Computed values

SnCdMgS₃ (P3m1, #156), biaxially strained by +0.5% in the (112̄0) plane
functional: r²SCAN-L
atomic volume: 21.0 Å³ per atom

HfPtPdZn (I-4m2)
functional: r2SCAN
phonon-limited basal-plane resistivity at 300 K: 29.33 micro-ohm cm
phonon-limited electrical resistivity ρ_c at 300 K: 160.7 micro-ohm cm
electron-phonon interaction constant lambda: 0.172
electronic mean free path at T = 300 K: 13.08 nm

Pd₂Si (R3̄m, #166)
functional: PBEsol
electron-phonon resistivity at 300 K: 6.9 micro-ohm cm
lab value: Pd2Si (P-62m): resistivity = 30 μΩ cm (single crystal, high-purity bulk)

ordered BiSbS₁.₅Te₁.₅ (R3̄m, #166), +4.5% [11̄00]/[0001] shear strain
functional: PET-MAD-S 1.6+D3(BJ) (machine-learned potential)
frequency of the lowest Γ-point optical mode (negative values denote imaginary frequencies): 11.80 cm-1

ordered MgS₀.₈Se₀.₂ (I4/mmm, #139)
functional: PET-OMAD-S (machine-learned potential)
E_f: -1.44 eV per atom

ordered Si₀.₅Ge₀.₅ (P6̄m2, #187)
functional: PBEsol
remark: doubtful: the gap is so narrow that the bands may be crossed or inverted
calculated band gap: 0.05 eV
lab value: Si0.5Ge0.5 (alloy, amorphous): optical gap = 1.45 eV (film, hydrogenated a-Si,Ge:H, about 50 at.% Ge, glow discharge, Tauc plot)

ordered Ga₀.₅Al₀.₅P₀.₇₅Sb₀.₂₅ (R3m, #160), +4.5% [0001]/[11̄00] shear strain
functional: GFN1-xTB (tight binding)
frequency of the lowest Γ-point optical mode (negative values denote imaginary frequencies): 26.41 cm-1

HfSnO4 (P2/c)
functional: PET-OMAD-S (machine-learned potential)
bulk modulus B_0: 168 GPa

ScCuSi (P63/mmc), +0.8% biaxial strain in the (0001) plane
functional: HSE06
remark: without LO-TO splitting
highest Γ-point phonon frequency: 339 cm-1

ordered ZnS₀.₄Se₀.₂Te₀.₄ (R3m, #160), ε = +1.5% along [11̄00], all other strain components zero
functional: HSE06
remark: without LO-TO splitting
highest Γ-point phonon frequency: 322 cm-1

Ga4AsSb3 (Amm2)
functional: MS-PBEl
E_f: -0.16 eV per atom

ordered Ga₁.₅Al₀.₅NSb (R3m, #160)
functional: r²SCAN+SOC
E_f: -0.13 eV per atom

MoCrNb (Imma, #74)
functional: HSE06
density of states within about 0.4 eV of the Fermi energy: 0.681 states/eV per atom
highest zone-center phonon frequency of the computed cell: 380.1 cm-1
formation energy referenced to the Fd3̄m phases of NbCr₂ and NbMo₂: 20.92 meV per atom

Sn₅RhCa (P4/mmm, #123)
functional: HSE06
atomic volume: 24.2 Å³ per atom

AuCNS (R3m, #160)
functional: PET-OMAD-S (machine-learned potential)
frequency of the lowest Γ-point optical mode (negative values denote imaginary frequencies): -64.20 cm-1

SnZnCuAgTe₄ (I4̄, #82)
functional: r2SCAN
remark: without LO-TO splitting
highest Γ-point phonon frequency: 187 cm-1